With LDA, we obtain for calcite-type InBO3 a mean electron mass of 0.45 electron masses.
With GGA-PBEsol, we obtain for Sc2S3 [#70] (under 1.5 GPa pressure) (remark: doubtful) a mean electron mass of 0.39 electron masses.
Calculations on CaMg3Ge8O20 [#6] with r²SCAN yield a mean electron mass of 0.33 electron masses.
Calculations on C6H8N2O3 [#15] (under 3 GPa pressure) with rVV10 (remark: doubtful) yield a mean electron mass of 3.26 electron masses.
With TASK, we obtain for SnO2 [#180] a mean electron mass of 0.39 electron masses. Experiment gives SnO2 (rutile, P42/mnm) an electron mass of 0.24 m_e.
Calculations on tetragonal WO3 [#129] with LDA (remark: doubtful) yield a mean electron mass of 0.22 electron masses. As measured, WO3 (P21/c) has an electron mass of 0.9 m_e (298 K, approximate value).
With EV93, we obtain for SrCaSiO4 [#63] a mean electron mass of 0.64 electron masses.
With HSE, we obtain for In2Si2O7 [#12] a mean electron mass of 0.38 electron masses.
Calculations on SnGe4Te5 [Cm] (-2% uniaxial strain along [100]) with LDA (remark: doubtful) yield a mean electron mass of 0.14 electron masses.
With HSE, we obtain for Mg2SbAs3 [Cmc21] (at 0.5 GPa) a mean electron mass of 0.37 electron masses.
Calculations on CdCrSi4O10 [P4/ncc] with vdW-DF-cx yield a mean electron mass of 0.56 electron masses.
Calculations on GeO2 [I4/m] with GGA-PBEsol yield a mean electron mass of 0.32 electron masses.